Calculated properties

Q: What does HSE06+SOC give for hole transport in Mg(ClO3)2·2H2O (space group P2_1/c, No. 14)?
A: The Seebeck coefficient (1e+18 cm⁻³ doping, 600 K) is 796 uV/K, the Seebeck coefficient (1e+19 cm⁻³ doping, 600 K) is 597 uV/K, the Seebeck coefficient (1e+20 cm⁻³ doping, 600 K) is 401 uV/K and the Seebeck coefficient (1e+21 cm⁻³ doping, 600 K) is 214 uV/K.

Task: estimate the r2SCAN+U+rVV10 result for C4H9Li2MoNO9 (space group C2/m) (remark: without LO-TO splitting).
Answer: highest-frequency Γ mode without LO–TO splitting 3655 cm⁻¹

Q: What does DFT-r2SCAN give for TiSn2O4 (space group P4_2/mbc, No. 135) (at 300 K)?
A: The lattice thermal conductivity along the a axis is 2.2 W m-1 K-1, the κ_L,b is 2.2 W m-1 K-1 and the LTC along the c-axis is 5.6 W m-1 K-1.

Q: What does DFT-r2SCAN give for KInF4 (space group Pnma, No. 62)?
A: The single-axis rms displacement u_rms (K, 298 K) is 0.140 Å, the single-axis rms displacement u_rms (In, 298 K) is 0.099 Å and the single-axis rms displacement u_rms (F, 298 K) is 0.149 Å.

Task: estimate the r2SCAN+U and HSE06 result for Y3CoO6 (space group Cmc2_1, No. 36) (remark: signs depend on the cell's orientation).
Answer: piezoelectric coefficient d15 11.6 pC/N, piezoelectric coefficient d24 -1.6 pC/N, piezoelectric coefficient d31 -0.4 pC/N, piezoelectric coefficient d32 -1.9 pC/N and piezoelectric coefficient d33 0.6 pC/N

Task: estimate the DFT-HSE06 result for RhAsSe (space group P213).
Answer: clamped-ion dielectric permittivity ε(∞) 16.6, real part of the refractive index 4.07, n_max − n_min 0.000, R (below E_g) 0.367 and electronic polarizability 10.6 Å³ per formula unit

Task: estimate the DFT-r2SCAN result for CaZnPF (space group P4/nmm, No. 129) (at 600 K).
Answer: phonon frequency at which cumulative κ_lat reaches 50% of the total 67 cm⁻¹ and phonon frequency at which cumulative κ_lat reaches 90% of the total 216 cm⁻¹

Task: estimate the DFT-r2SCAN result for CuSbF7 (space group Imma, No. 74).
Answer: single-axis rms displacement u_rms (Cu, 0 K) 0.045 Å, single-axis rms displacement u_rms (Sb, 0 K) 0.042 Å and single-axis rms displacement u_rms (F, 0 K) 0.075 Å

Task: estimate the DFT-r2SCAN result for MgZrRhAl (space group F-43m, No. 216).
Answer: ω_max 370 cm⁻¹, highest long-wavelength LO phonon frequency ω_LO 339 cm⁻¹, average phonon wavenumber 214 cm⁻¹, first-moment Debye temperature 410 K, largest gap in the phonon spectrum 11 cm⁻¹ and zero-point energy correction 39.8 meV atom⁻¹

Task: estimate the DFT-r2SCAN result for La4SiO8 (space group Pnma, No. 62) (at 300 K).
Answer: frequency at 50% cumulative lattice thermal conductivity for 100 nm grains 67 cm⁻¹ and frequency at 90% cumulative lattice thermal conductivity for 100 nm grains 295 cm⁻¹

Task: estimate the r2SCAN+U and HSE06 result for Be3Mn4Ge3O12S (space group P-43n, No. 218).
Answer: position of the strongest infrared absorption band 767 cm⁻¹, IR intensity of the most intense mode 5801 km/mol, summed IR intensity ΣI_IR 14377 km/mol and highest longitudinal-optic (LO) polar mode frequency 878 cm⁻¹

Q: What does DFT-r2SCAN give for Ta2O5 (space group Cmcm, No. 63) (at 600 K)?
A: The 3rd-order/2nd-order force ratio in percent for thermal displacements with classical statistics is 20, the 4ph percentage of the scattering rate of heat-carrying modes is 22 and the percentage of lattice thermal conductivity from wave-like tunnelling is 15.